With DFT-PBEsol, we obtain for a 10 µm, 2×10¹⁵ cm⁻³ doped 3C-Al3GaN4 drift region a formation energy relative to the binaries of 19.3 meV atom⁻¹.
With DFT-PBEsol, we obtain for AlAs (thickness 0.8 um, dopant conc. 1E+15 cm-3) a formation energy relative to the binaries of 0.0 meV atom⁻¹.
Calculations on a 10-micrometer layer of the 2H polytype of AlGa3N4 with 5 × 10¹⁶ dopant atoms/cm³ with DFT-PBEsol yield a formation energy relative to the binaries of 4.1 meV atom⁻¹.
With DFT-PBEsol, we obtain for an Al3GaSb4 film of thickness 0.65 µm and doping density 2 × 10^16 cm^-3 a formation energy relative to the binaries of 3.1 meV atom⁻¹.
With DFT-PBEsol, we obtain for 3C-AlGaN2 (thickness 7 µm, doping 1e16 cm⁻³) a formation energy relative to the binaries of 16.0 meV atom⁻¹.
With DFT-PBEsol, we obtain for GaSb at a strain of −2% a formation energy relative to the binaries of 0.0 meV atom⁻¹.
Calculations on AlIn3Sb4 at a strain of −0.6% with DFT-PBEsol yield a formation energy relative to the binaries of 4.7 meV atom⁻¹.
With DFT-PBEsol, we obtain for Ga3InAs4 at a strain of +1.4% a formation energy relative to the binaries of 17.3 meV atom⁻¹.
With DFT-PBEsol, we obtain for the system with formula Ga4AsSb3 a formation energy relative to the binaries of 22.1 meV atom⁻¹.
With DFT-PBEsol, we obtain for an Al3InAs3Sb film of thickness 1.4 µm and doping density 3 × 10^16 cm^-3 a formation energy relative to the binaries of 70.0 meV atom⁻¹.
Calculations on a cubic (3C) C drift region of thickness 20 µm and dopant density 6 × 10^15 cm^-3 with DFT-PBEsol yield a formation energy relative to the binaries of 0.0 meV atom⁻¹.
Calculations on GaP (thickness 1.7 um, dopant conc. 1E+15 cm-3) with DFT-PBEsol yield a formation energy relative to the binaries of 0.0 meV atom⁻¹.
Calculations on Al3GaP4 (thickness 0.6 um, dopant conc. 1E+15 cm-3) with DFT-PBEsol yield a formation energy relative to the binaries of 3.1 meV atom⁻¹.
With DFT-PBEsol, we obtain for GaIn3As4 at a strain of −1.15% a formation energy relative to the binaries of 13.2 meV atom⁻¹.
Calculations on In2AsP at a strain of +2% with DFT-PBEsol yield a formation energy relative to the binaries of 5.9 meV atom⁻¹.
With DFT-PBEsol, we obtain for a 5 micron film of 2H-BP with a doping level of 1e17/cm³ a formation energy relative to the binaries of 7.2 meV atom⁻¹.
Calculations on a 20 µm, 2×10¹⁵ cm⁻³ doped 3C-Ga3InN4 drift region with DFT-PBEsol yield a formation energy relative to the binaries of 49.4 meV atom⁻¹.
With DFT-PBEsol, we obtain for an Al2GaInP4 film of thickness 1.4 µm and doping density 3 × 10^16 cm^-3 a formation energy relative to the binaries of 14.7 meV atom⁻¹.
With DFT-PBEsol, we obtain for 3C-AlN (thickness 7 µm, doping 1e16 cm⁻³) a formation energy relative to the binaries of 22.7 meV atom⁻¹.